DFT results

Within LDA, K3ScCl6 (R-3, No. 148) is found to have a volume per atom of 27.6 Å³ per atom.